Calculated properties

With LDA, we obtain for PbCGe2Si6 (Cm) (remark: doubtful: it includes the strain energy of another functional's geometry) an energy relative to the composition-weighted average of CGeSi3 and PbGeSi3 in their Imm2 forms of 67.48 meV per atom.